DFT results

Task: estimate the harmonic transition-state theory on r2SCAN+rVV10//rev-vdW-DF2 result for the reaction MoO(CH3)F3* + H* → MoOF3* + CH4* on Mo(110) (remark: the same calculation in rev-vdW-DF2 missed its lab check on barriers; only an estimate, as no saddle converged).
Answer: log10 of the forward rate coefficient in s⁻¹ per surface site at 200 °C, for unit coverages of the reactants 0.6, log10 of the forward rate coefficient in s⁻¹ per surface site at 300 °C, for unit coverages of the reactants 3.1, log10 of the forward rate coefficient in s⁻¹ per surface site at 400 °C, for unit coverages of the reactants 4.8 and base-10 logarithm of the per-site reverse rate constant in s⁻¹ at 300 °C and unit coverages 2.4